Simulation summary

DFT-PBEsol run on RbMgAgTe2 [I-4m2], +0.5% uniaxial strain along [001] finished: strain energy = 0.073 meV per atom, σ (uniaxial, tension positive) = 0.151 GPa
DFT (LDA) run on ZrVAg [P4/nmm, No. 129], at 2.5 gigapascals finished: electronic density of states near the Fermi level (within about 0.2 eV) = 0.745 states/eV per atom